{"compound": "the reaction Ni(CH2CHCH2)(Cp)* → Ni(Cp)* + CH2CHCH2* on Al-terminated Ni2Al3(10-11)", "method": "harmonic transition-state theory on RPBE//rev-vdW-DF2", "log10 of the rate constant of the forward reaction in s⁻¹ at 200 °C": 6.0, "log10 of the rate constant of the forward reaction in s⁻¹ at 300 °C": 7.2, "log10 of the rate constant of the forward reaction in s⁻¹ at 400 °C": 8.0, "log10 of the reverse rate constant in s⁻¹ at 300 °C, per site at unit coverages": -19.4, "log₁₀ of the surface reaction probability per collision from the gas phase at 300 °C": -7.1}
{"compound": "surface reaction CH3CHCHCH2_ads → CH2CHCHCH2_ads + H_ads on single-crystal Ir(100)", "method": "harmonic transition-state theory on rev-vdW-DF2", "remark": "this method missed its lab check on barriers", "log10 of the rate constant of the forward reaction in s⁻¹ at 200 °C": 9.7, "log10 of the rate constant of the forward reaction in s⁻¹ at 300 °C": 10.1, "log10 of the rate constant of the forward reaction in s⁻¹ at 400 °C": 10.5, "log10 of the reverse rate constant in s⁻¹ at 300 °C, per site at unit coverages": 4.1}
{"compound": "SiCl3CH3* → SiCl2CH3* + Cl* on the Ni/Si-terminated NiSi(010) surface (lattice parameters b < a < c)", "method": "harmonic transition-state theory on optB88-vdW//rev-vdW-DF2", "remark": "the same calculation in rev-vdW-DF2 missed its lab check on barriers", "log10 of the rate constant of the forward reaction in s⁻¹ at 200 °C": 2.9, "log10 of the rate constant of the forward reaction in s⁻¹ at 300 °C": 4.5, "log10 of the rate constant of the forward reaction in s⁻¹ at 400 °C": 5.6, "log10 of the reverse rate constant in s⁻¹ at 300 °C, per site at unit coverages": -4.4, "log₁₀ of the surface reaction probability per collision from the gas phase at 300 °C": -7.2}
{"compound": "surface reaction CH3O_ads → HCHO_ads + H_ads on single-crystal Rh(100)", "method": "harmonic transition-state theory on optB88-vdW//rev-vdW-DF2", "remark": "the same calculation in rev-vdW-DF2 missed its lab check on barriers", "log10 of the rate constant of the forward reaction in s⁻¹ at 200 °C": 7.6, "log10 of the rate constant of the forward reaction in s⁻¹ at 300 °C": 8.4, "log10 of the rate constant of the forward reaction in s⁻¹ at 400 °C": 9.1, "log10 of the reverse rate constant in s⁻¹ at 300 °C, per site at unit coverages": 5.5}
{"compound": "SiF2I(a) → SiF2(a) + I(a) on Ti5Si3(0001)-Si/Ti", "method": "harmonic transition-state theory on optB88-vdW//rev-vdW-DF2", "remark": "the same calculation in rev-vdW-DF2 missed its lab check on barriers; the program warned about an electronic state; the barrier may be far too high, as the top wasn't joined to the reactant; no saddle, as the path falls straight to the products", "log10 of the rate constant of the forward reaction in s⁻¹ at 200 °C": 4.5, "log10 of the rate constant of the forward reaction in s⁻¹ at 300 °C": 5.8, "log10 of the rate constant of the forward reaction in s⁻¹ at 400 °C": 6.8, "log10 of the reverse rate constant in s⁻¹ at 300 °C, per site at unit coverages": -5.4}
{"compound": "reaction Mo(C6H6)(CO)3* → Mo(cyclo[CCHCHCHCHCH])(CO)3* + H* on Mo(110) precovered with 11.4 H per nm²", "system": "1.75 nm² cell", "method": "harmonic transition-state theory on r2SCAN+rVV10//rev-vdW-DF2", "remark": "the same calculation in rev-vdW-DF2 missed its lab check on clean surfaces' barriers; the barrier may be too high, as the path starts above the reactants' lowest state; may be too fast, as any rise to the separated fragments isn't counted", "log10 of the rate constant of the forward reaction in s⁻¹ at 200 °C": -11.3, "log10 of the rate constant of the forward reaction in s⁻¹ at 300 °C": -6.8, "log10 of the rate constant of the forward reaction in s⁻¹ at 400 °C": -3.7, "log10(s_r) at 300 °C, with s_r the reactive sticking coefficient without blocking by the layer": 0.0}
{"compound": "reaction AlH3(N(CH3)3)* → AlH2(N(CH3)3)* + H* on Al/Co-terminated CoAl(110) precovered with 6.6 CO per nm²", "system": "0.91 nm² cell", "method": "harmonic transition-state theory on r2SCAN+rVV10//rev-vdW-DF2", "remark": "the same calculation in rev-vdW-DF2 missed its lab check on clean surfaces' barriers; the saddle has no imaginary mode on a rigid slab; the slab's lower magnetic state isn't used; may be too fast, as any rise to the separated fragments isn't counted", "log10 of the rate constant of the forward reaction in s⁻¹ at 200 °C": 2.0, "log10 of the rate constant of the forward reaction in s⁻¹ at 300 °C": 3.9, "log10 of the rate constant of the forward reaction in s⁻¹ at 400 °C": 5.2, "log10(s_r) at 300 °C, with s_r the reactive sticking coefficient without blocking by the layer": 0.0}
{"compound": "elementary step Al(CH3)3Cl* + NiCl* → Al(CH3)2Cl* + Ni(CH3)Cl* on Al-terminated NiAl(100)", "method": "harmonic transition-state theory on r2SCAN+rVV10//rev-vdW-DF2", "remark": "the same calculation in rev-vdW-DF2 missed its lab check on barriers; a bond is so stretched that an adsorbate may be little more than its pieces; the saddle has no imaginary mode on a rigid slab; close to its periodic image, so may depend on the cell's size", "200 °C forward rate constant per site at unit coverages, log10(k/s⁻¹)": 6.3, "300 °C forward rate constant per site at unit coverages, log10(k/s⁻¹)": 7.4, "400 °C forward rate constant per site at unit coverages, log10(k/s⁻¹)": 8.3}
{"compound": "the reaction Me-amd* → CH3NC(CH3)NCH2* + H* on Ru(10-15) precovered with 17.7 Si per nm²", "system": "1.35 nm² cell, Me-amd: N,N'-dimethylacetamidinate", "method": "harmonic transition-state theory on RPBE//rev-vdW-DF2", "remark": "the surface itself rearranges; the layer rearranges into a lower form than its reference; the layer is metastable; a lower path, on which other bonds change too, may exist", "log10 of the rate constant of the forward reaction in s⁻¹ at 200 °C": -4.3, "log10 of the rate constant of the forward reaction in s⁻¹ at 300 °C": -1.4, "log10 of the rate constant of the forward reaction in s⁻¹ at 400 °C": 0.8}
{"compound": "SiH2SiH2* → 2 SiH2* on Co/Si-terminated CoSi2(110)", "method": "harmonic transition-state theory on RPBE//rev-vdW-DF2", "remark": "the saddle has no imaginary mode on a rigid slab; the barrier may be far too high, as the path may not begin at the reactant's lowest pose", "log10 of the rate constant of the forward reaction in s⁻¹ at 200 °C": 3.3, "log10 of the rate constant of the forward reaction in s⁻¹ at 300 °C": 5.1, "log10 of the rate constant of the forward reaction in s⁻¹ at 400 °C": 6.4, "log10 of the reverse rate constant in s⁻¹ at 300 °C, per site at unit coverages": 8.2}
{"compound": "reaction Ti(N(CH3)2)2Cl2* → Ti(N(CH3)2)2Cl* + Cl* on Si-terminated C54-TiSi2(111) precovered with 17.6 Ti per nm²", "system": "1.36 nm² cell", "method": "harmonic transition-state theory on rev-vdW-DF2", "remark": "this method missed its lab check on clean surfaces' barriers; the program warned about an electronic state; an adsorbed state may be short-lived; it may split as it lands; may be too fast, as any rise to the separated fragments isn't counted", "log10 of the rate constant of the forward reaction in s⁻¹ at 200 °C": 11.0, "log10 of the rate constant of the forward reaction in s⁻¹ at 300 °C": 11.5, "log10 of the rate constant of the forward reaction in s⁻¹ at 400 °C": 11.8}
{"compound": "reaction Al(hfac)(CH3)* → Al(hfac)* + CH3* on Al/Cu-terminated η2-CuAl(001) (axes b < c < a)", "system": "hfac: hexafluoroacetylacetonate", "method": "harmonic transition-state theory on optB88-vdW//rev-vdW-DF2", "remark": "the same calculation in rev-vdW-DF2 missed its lab check on barriers", "log10 of the rate constant of the forward reaction in s⁻¹ at 200 °C": -0.7, "log10 of the rate constant of the forward reaction in s⁻¹ at 300 °C": 1.6, "log10 of the rate constant of the forward reaction in s⁻¹ at 400 °C": 3.2, "log10 of the reverse rate constant in s⁻¹ at 300 °C, per site at unit coverages": 6.6}
{"compound": "the reaction SiH3N(CH3)2* → N(CH3)2* + SiH3* on Si-terminated tetragonal MoSi2(112) precovered with 19.4 Mo per nm²", "system": "1.24 nm² cell", "method": "harmonic transition-state theory on RPBE//rev-vdW-DF2", "remark": "the surface itself rearranges; the layer rearranges into a lower form than its reference; an adsorbed state may be short-lived; it may split as it lands; the barrier may be too high, as the path starts above the reactants' lowest state; the layer rearranges into a higher form than its reference, and a lower one may exist; may be too fast, as any rise to the separated fragments isn't counted", "log10 of the rate constant of the forward reaction in s⁻¹ at 200 °C": -3.2, "log10 of the rate constant of the forward reaction in s⁻¹ at 300 °C": -0.4, "log10 of the rate constant of the forward reaction in s⁻¹ at 400 °C": 1.6}
{"compound": "surface reaction CCHCHCHCO_ads → CHCHCHC_ads + CO_ads over Pt(111)", "method": "harmonic transition-state theory on rev-vdW-DF2", "remark": "this method missed its lab check on barriers", "log10 of the rate constant of the forward reaction in s⁻¹ at 200 °C": 8.4, "log10 of the rate constant of the forward reaction in s⁻¹ at 300 °C": 9.4, "log10 of the rate constant of the forward reaction in s⁻¹ at 400 °C": 10.1, "log10 of the reverse rate constant in s⁻¹ at 300 °C, per site at unit coverages": 4.0}
{"compound": "the reaction SiHCl3* → SiCl3* + H* on Si-terminated NbSi2(10-12) precovered with 13.7 Si per nm²", "system": "1.53 nm² cell", "method": "harmonic transition-state theory on rev-vdW-DF2", "remark": "this method missed its lab check on clean surfaces' barriers; the layer has a lower arrangement that the search missed; the surface itself rearranges; may be too fast, as any rise to the separated fragments isn't counted", "log10 of the rate constant of the forward reaction in s⁻¹ at 200 °C": 6.3, "log10 of the rate constant of the forward reaction in s⁻¹ at 300 °C": 7.3, "log10 of the rate constant of the forward reaction in s⁻¹ at 400 °C": 8.1, "log₁₀ of the surface reaction probability per collision from the gas phase at 300 °C": -4.7}
{"compound": "reaction Hf(cyclo[CCHCHCHCH])(N(CH3)2)3* → Hf(N(CH3)2)3* + cyclo[CCHCHCHCH]* on Hf/N-terminated HfN(100)", "method": "harmonic transition-state theory on rev-vdW-DF2", "remark": "this method missed its lab check on barriers; an adsorbate's ring lies on the surface, and has nearly left its metal; no saddle was found on the path", "log10 of the rate constant of the forward reaction in s⁻¹ at 200 °C": 6.6, "log10 of the rate constant of the forward reaction in s⁻¹ at 300 °C": 7.9, "log10 of the rate constant of the forward reaction in s⁻¹ at 400 °C": 8.8}
{"compound": "CH3N(CH2)CH3(a) → CH3N(CH)CH3(a) + H(a) on RuAl(110)-Al/Ru", "method": "harmonic transition-state theory on optB88-vdW//rev-vdW-DF2", "remark": "the same calculation in rev-vdW-DF2 missed its lab check on barriers", "log10 of the rate constant of the forward reaction in s⁻¹ at 200 °C": 11.1, "log10 of the rate constant of the forward reaction in s⁻¹ at 300 °C": 11.5, "log10 of the rate constant of the forward reaction in s⁻¹ at 400 °C": 11.7, "log10 of the reverse rate constant in s⁻¹ at 300 °C, per site at unit coverages": 7.3}
{"compound": "reaction Cu(hfac)(cod)* → Cu(cyclo[CCH2CH2CHCHCH2CH2CH])(hfac)* + H* on Al-terminated θ-CuAl2(001) precovered with 21.9 Cu per nm²", "system": "1.83 nm² cell, cod: 1,5-cyclooctadiene, hfac: hexafluoroacetylacetonate", "method": "harmonic transition-state theory on r2SCAN+rVV10//rev-vdW-DF2", "remark": "the same calculation in rev-vdW-DF2 missed its lab check on clean surfaces' barriers; the surface itself rearranges; the layer rearranges into a lower form than its reference; an adsorbed state may be short-lived; it may split as it lands; counts from the reactant's rearranged layer; the layer is metastable; may be too fast, as any rise to the separated fragments isn't counted", "log10 of the rate constant of the forward reaction in s⁻¹ at 200 °C": 5.9, "log10 of the rate constant of the forward reaction in s⁻¹ at 300 °C": 7.1, "log10 of the rate constant of the forward reaction in s⁻¹ at 400 °C": 7.9}
{"compound": "adsorbed MoBr4 reacting with adsorbed Si to give adsorbed MoBr3 plus adsorbed SiBr on the Si-terminated (110) surface of Mo3Si precovered with 17.7 Si per nm²", "system": "1.35 nm² cell", "method": "harmonic transition-state theory on r2SCAN+rVV10//rev-vdW-DF2", "remark": "the same calculation in rev-vdW-DF2 missed its lab check on clean surfaces' barriers; the surface itself rearranges; the barrier may be too high, as the path starts above the reactants' lowest state; the search may have missed a lower arrangement of the layer; a lower path, on which other bonds change too, may exist; the barrier may be too low, as DFT didn't follow the whole path; DFT didn't follow the whole path", "200 °C forward rate constant per site at unit coverages, log10(k/s⁻¹)": 2.1, "300 °C forward rate constant per site at unit coverages, log10(k/s⁻¹)": 4.0, "400 °C forward rate constant per site at unit coverages, log10(k/s⁻¹)": 5.3}